{"compound": "In3AlP4", "space_group": "Amm2", "method": "PBEsol", "remark": "doubtful", "mean electronic dielectric constant ε_∞": 10.38, "directionally averaged long-wavelength refractive index": 3.221}
{"compound": "As1 Cl1 O4 Y4", "space_group": "P2/m", "method": "PBE", "remark": "doubtful", "mean electronic dielectric constant ε_∞": 5.726, "directionally averaged long-wavelength refractive index": 2.393}
{"compound": "N4 O1 S1 Si2 Ti2", "space_group": "Cm", "method": "PBE", "mean electronic dielectric constant ε_∞": 6.593}
{"compound": "low quartz (SiO2)", "expt.": "electronic permittivity = 2.4 (α-quartz), refractive index = 1.54 (quartz, rounded), size of the birefringence = 0.009 (quartz, approximate value)", "method": "PBEsol", "mean electronic dielectric constant ε_∞": 2.482, "directionally averaged long-wavelength refractive index": 1.575, "birefringence Δn (n_e − n_o)": 0.010}
{"compound": "SrCaMg2O8", "space_group": "P-1", "method": "PBEsol", "mean electronic dielectric constant ε_∞": 3.320, "directionally averaged long-wavelength refractive index": 1.822}
{"compound": "Ga2 O3", "space_group": "R3m", "expt.": "Ga2 O3 (C2/m): refractive index = 1.84 (single crystal, at 980 nm, lower of two values); Ga2 O3 (β, C2/m): electronic permittivity = 3.6", "method": "PBEsol", "mean electronic dielectric constant ε_∞": 4.381, "directionally averaged long-wavelength refractive index": 2.093}
{"compound": "Mg3 O6 Te1", "space_group": "R-3", "method": "PBEsol", "mean electronic dielectric constant ε_∞": 3.339, "directionally averaged long-wavelength refractive index": 1.827, "birefringence Δn (n_e − n_o)": -0.019}
{"compound": "ReO3-type ScF3", "expt.": "refractive index = 1.401 (at 589 nm)", "method": "PBE", "mean electronic dielectric constant ε_∞": 2.223, "directionally averaged long-wavelength refractive index": 1.491, "birefringence Δn (n_e − n_o)": 0.000}
{"compound": "Mg4TeSSe2", "space_group": "I-42m", "method": "PBEsol", "mean electronic dielectric constant ε_∞": 4.890, "directionally averaged long-wavelength refractive index": 2.211, "birefringence Δn (n_e − n_o)": 0.007}
{"compound": "ordered Sn0.25Ge0.5Si0.25O2", "space_group": "Pm", "method": "PBEsol", "mean electronic dielectric constant ε_∞": 4.255, "directionally averaged long-wavelength refractive index": 2.063}
{"compound": "KSbS2", "space_group": "C2/c", "method": "PBEsol", "mean electronic dielectric constant ε_∞": 5.885, "directionally averaged long-wavelength refractive index": 2.426}
{"compound": "ordered Sc0.6Al0.2In0.2N", "space_group": "Imm2", "method": "PBEsol", "remark": "doubtful", "mean electronic dielectric constant ε_∞": 9.007, "directionally averaged long-wavelength refractive index": 3.001}